crystal	space group	system	method	remark	E_vac − E_F [eV]
CaSr4Ba	P4/mmm	(1 1 0) facet, 13.3 Å thick	DFT (r2SCAN)	doubtful: the cells may differ in a second way, such as a distortion that only some of them made, so their differences needn't come from the stated change	2.6
CuPd4	I4/mmm	(1 1 0) facet, 3.9 Å thick	DFT (r2SCAN)	-	5.0
Pt5Co	P4/mmm	(1 0 1) facet, 10.6 Å thick	DFT (r2SCAN)	-	5.1
AlTi2	P-62m	(10-10) facet, 8.7 Å thick	hybrid DFT (HSE06)	-	3.4
CuRh3Ti2	P-3m1	(10-10) facet, 11.1 Å thick	DFT (r2SCAN)	-	4.1
ZrHfGe2	Pmc21	(0 1 0) facet, 10.7 Å thick	rev-vdW-DF2	-	4.0
Ga4Sr3	Immm	(0 1 0) facet, 7.1 Å thick	hybrid DFT (HSE06)	-	3.1
Zr2PdH2	I4/mmm	(100) surface, 9.5 Å film	HSE12s+SOC	-	3.7
Bi4TiHf3	Pmmn	sheet, 2-layer	r²SCAN+D3(BJ)	-	4.4
RhTa	P4/mmm	(1 0 1) facet, 4.6 Å thick	r²SCAN+SOC	-	4.7
Zr3Sn	-	(001) film, about 10 Å thick, with Ge for the outermost Sn	DFT (r2SCAN)	-	3.9
NiMg	P63/mmc	(10-10) facet, 12.9 Å thick	MGGAC	-	4.0
AlNiCa	Pbcm	(0 1 0) facet, 3.7 Å thick	hybrid DFT (HSE06)	doubtful	2.4
Ti4N3	I4/mmm	(100) surface, 10.4 Å film	DFT-PBEsol	-	3.1
MoVTi2C4	R3m	(11-20) facet, 4.5 Å thick	r²SCAN+SOC	-	4.1
Ir2HfSc	-	(100) film, ~9 Å slab cut parallel to {110} of the cubic parent structure, with Pt occupying the outermost Ir sites	MS1	-	4.0
Zr12PS19Te4	-	sheet	optPBE-vdW	-	6.3
Au6GeBi2	P-3m1	(0001) surface, 5.8 Å film	hybrid DFT (HSE06)	-	4.8
Cu2CoZr	I4/mmm	(1 0 0) facet, 7.2 Å thick	hybrid DFT (HSE06)	-	4.0
Ga2AgPd2Sc	P-3m1	(11-20) facet, 8.8 Å thick	DFT (r2SCAN)	-	4.4
SnAgBa	P4/nmm	(1 0 0) facet, 7.3 Å thick	hybrid DFT (HSE06)	-	2.9
CoLaSb2	P4/nmm	(1 0 0) facet, 10.9 Å thick	hybrid DFT (HSE06)	doubtful	3.8
PdBaP	P-6m2	(11-20) facet, 10.4 Å thick	sX-LDA	-	3.2
Al2Co3Mo	P4/mmm	(1 0 1) facet, 13.1 Å thick	DFT-PBEsol	-	4.2